{"formula": "Ru", "sg": "P63/mmc, No. 194", "case": "Nb solute atom at an Ru lattice site near the I1 SF on (0001)", "xc": "r²SCAN", "remark": "this method missed its lab check", "Δγ per 1% of sites (dilute random solution estimate) [mJ/m²]": -8.1}
{"formula": "Os", "sg": "P63/mmc, No. 194", "case": "magnesium on an osmium site at an I2-type (0001) stacking fault", "xc": "r²SCAN", "remark": "this method missed its lab check; the reference site may not be converged", "Δγ per 1% of sites (dilute random solution estimate) [mJ/m²]": -34.9}
{"formula": "Ag", "sg": "Fm-3m, No. 225", "case": "Os solute atom at an Ag lattice site, coherent TB on (111),", "xc": "r²SCAN", "remark": "this method missed its lab check", "Δγ per 1% of sites (dilute random solution estimate) [mJ/m²]": 2.0}
{"formula": "Cu", "sg": "Fm-3m, No. 225", "case": "gold at a substitutional copper site at the extrinsic stacking fault on the (111) plane", "xc": "r²SCAN", "remark": "this method missed its lab check", "Δγ per 1% of sites (dilute random solution estimate) [mJ/m²]": -0.3}
{"formula": "Au", "sg": "Fm-3m, No. 225", "case": "Ge solute atom at an Au lattice site, coherent TB on (111),", "xc": "r²SCAN", "remark": "this method missed its lab check", "Δγ per 1% of sites (dilute random solution estimate) [mJ/m²]": -1.2}
{"formula": "Rh", "sg": "Fm-3m, No. 225", "case": "Hf solute atom at an Rh lattice site, coherent TB on (111),", "xc": "r²SCAN", "remark": "this method missed its lab check", "Δγ per 1% of sites (dilute random solution estimate) [mJ/m²]": -8.5}
{"formula": "Ir", "sg": "Fm-3m, No. 225", "case": "Sb solute atom at an Ir lattice site, coherent TB on (111),", "xc": "r²SCAN", "remark": "this method missed its lab check", "Δγ per 1% of sites (dilute random solution estimate) [mJ/m²]": -5.4}
{"formula": "InP", "sg": "F-43m, No. 216", "case": "arsenic replacing phosphorus at the intrinsic stacking fault on the (111) plane, in the q = 0 charge state", "xc": "r2SCAN (VASP)", "remark": "not checked against measurements; no larger than its uncertainty", "change in the fault energy per 1% of sites (of the P sites, estimated for a dilute random solution) [mJ/m²]": 0.1}
{"formula": "Pt", "sg": "Fm-3m, No. 225", "case": "Cd solute atom at an Pt lattice site, coherent TB on (111),", "xc": "r²SCAN", "remark": "this method missed its lab check", "Δγ per 1% of sites (dilute random solution estimate) [mJ/m²]": -3.1}
{"formula": "Al", "sg": "Fm-3m", "case": "Pb on Al's site at the intrinsic stacking fault on (111)", "xc": "r2SCAN (VASP)", "remark": "this method missed its lab check", "Δγ per 1% of sites (dilute random solution estimate) [mJ/m²]": -7.2}
{"formula": "Zr", "sg": "P63/mmc", "case": "Y on Zr's site at the I2 stacking fault on (0001)", "xc": "r²SCAN", "remark": "this method missed its lab check", "Δγ per 1% of sites (dilute random solution estimate) [mJ/m²]": 3.9}
{"formula": "AsGa", "sg": "F-43m, No. 216", "case": "B solute atom at an Ga lattice site, coherent TB on (111),, rotation twin, q = 0", "xc": "r2SCAN (VASP)", "remark": "not checked against measurements; no larger than its uncertainty", "change in the fault energy per 1% of sites (of the Ga sites, estimated for a dilute random solution) [mJ/m²]": 0.0}
{"formula": "Ti", "sg": "P63/mmc, No. 194", "case": "lithium on a titanium site at an I2-type (0001) stacking fault", "xc": "r²SCAN", "remark": "this method missed its lab check; this method probably overstates the magnetism", "Δγ per 1% of sites (dilute random solution estimate) [mJ/m²]": -10.9}